First-principles data

| formula | case | theory | remark | result |
|---|---|---|---|---|
| gaseous Sb(vinyl)Cl2 | name: dichloro(vinyl)antimony | binary-encounter-Bethe (BEB) theory on G0W0 levels//ωB97X-D3(BJ) | not checked against measurements | total cross section for ionization by electron impact at 70 eV 16.5 Å²; total cross section for ionization by electron impact at 100 eV 15.6 Å²; total cross section for ionization by electron impact at 200 eV 11.9 Å²; total cross section for ionization by electron impact at 500 eV 6.71 Å²; total cross section for ionization by electron impact at 1000 eV 4.00 Å² |
| unsupported (001) nanosheet comprising 2 cationic layers of t-Hf0.5Zr0.5O2 (P42/nmc) | indexed on a 3.6 × 3.6 × 5.2 Å cell, Hf and Zr in alternate planes, with 2 H2O taken up on each face per 26 Å² cell | one-shot HSE06 on r²SCAN+rVV10 orbitals and geometries | the same calculation in r2SCAN+rVV10 missed its lab check; it may have no barrier to the lower form; the bare film was held to its symmetry; only metastable | adsorption energy per H2O relative to the bare film (negative if favorable) -0.834 eV |